First-principles data

| compound | space group | system | theory | remark | result |
|---|---|---|---|---|---|
| orthorhombic HfZr<sub>2</sub>Pt<sub>3</sub>Sn<sub>3</sub> | Amm2, No. 38 | constrained to the HfZr<sub>2</sub>Pt<sub>3</sub>Zn<sub>3</sub> lattice | DFT-HSE06 | - | N(E) within ~0.2 eV of E<sub>F</sub> 0.506 states/eV per atom |
| orthorhombic MgPd<sub>2</sub>Zn | Cmmm, No. 65 | - | DFT-PBEsol | - | N(E) within ~0.2 eV of E<sub>F</sub> 0.267 states/eV per atom; mean magnitude of the group velocity on the Fermi surface 8.655 10⁵ m/s; G<sub>VRH</sub> 42.77 GPa; isotropic Young's modulus in the Voigt–Reuss–Hill (VRH) scheme 116.0 GPa; direction-averaged ω<sub>p</sub> 6.843 eV; bulk resistivity × MFP, directional mean 11.76 10⁻¹⁶ Ω m² |
| orthorhombic NbPd<sub>2</sub> | Cmcm, No. 63 | - | BEEF-vdW | - | N(E) within ~0.2 eV of E<sub>F</sub> 0.875 states/eV per atom |
| orthorhombic Sn<sub>3</sub>SiGe<sub>4</sub> | Amm2, No. 38 | (100) in-plane biaxial strain of -0.5% | DFT-r2SCAN | - | N(E) within ~0.2 eV of E<sub>F</sub> 0.045 states/eV per atom; E<sub>strain</sub> 0.527 meV per atom; average of the two in-plane principal stresses (tension taken as positive) -0.648 GPa |
| LaFeGa5 | P4/mmm | - | HSE03 | not the ground state; doubtful | N(E) within ~0.2 eV of E<sub>F</sub> 0.360 states/eV per atom; G<sub>VRH</sub> 56.51 GPa; isotropic Young's modulus in the Voigt–Reuss–Hill (VRH) scheme 138.9 GPa; elastic tensor component C<sub>11</sub> 166.4 GPa; elastic tensor component C<sub>12</sub> 36.08 GPa; elastic tensor component C<sub>13</sub> 52.57 GPa |
| tetragonal SrZn<sub>4</sub>Si<sub>3</sub> | P4/mmm, No. 123 | - | LDA (VWN) | - | N(E) within ~0.2 eV of E<sub>F</sub> 0.232 states/eV per atom |
| orthorhombic Si<sub>3</sub>C | Pmn2<sub>1</sub>, No. 31 | - | DFT-PBEsol | - | N(E) within ~0.2 eV of E<sub>F</sub> 0.159 states/eV per atom |
| tetragonal RuPdP | P4/nmm, No. 129 | - | mBEEF | - | N(E) within ~0.2 eV of E<sub>F</sub> 0.613 states/eV per atom |